First-principles data

According to DFT (r2SCAN), the neutral C interstitial in tetragonal Al3 Cu2 Ru1 (P4/mmm, no. 123) (24-atom cell) has a largest atomic shift in the host crystal of 0.385 Å. According to DFT (r2SCAN), a neutral Ag self-interstitial in trigonal Ag1 Au1 In2 Ni1 (P3m1, no. 156) (30-atom cell) (remark: doubtful: the cell, or its vacuum, may be too small for this result) has a largest atomic shift in the host crystal of 1.062 Å. At the DFT (r2SCAN) level, a neutral C interstitial in Nb14WRh (Cmmm) (32-atom cell) shows a largest atomic shift in the host crystal of 0.377 Å. According to DFT-PBEsol, a neutral Co self-interstitial in trigonal Ag1 Co1 H6 K2 (P-3m1, no. 164) (30-atom cell) has a largest atomic shift in the host crystal of 0.861 Å. At the DFT (r2SCAN) level, a neutral O monovacancy (site 2 of 4) in triclinic Ge1 O8 Si2 Zn2 (P-1, no. 2) (26-atom cell) shows a largest atomic shift in the host crystal of 0.848 Å. At the DFT (r2SCAN) level, a neutral Ag self-interstitial in tetragonal Ag4 Al1 In3 Sr2 (P-4m2, no. 115) (30-atom cell) (remark: doubtful: the result may have an error that comes from the set-up or the analysis) shows a largest atomic shift in the host crystal of 2.290 Å. According to DFT (r2SCAN), the neutral F interstitial in monoclinic As3 Ga5 Sb2 (Cm, no. 8) (30-atom cell) has a largest atomic shift in the host crystal of 0.282 Å. At the DFT (r2SCAN) level, a neutral B-on-P antisite (site 3 of 6) in triclinic B2 Ga2 P3 Sb1 (P1, no. 1) (32-atom cell) shows a largest atomic shift in the host crystal of 0.263 Å.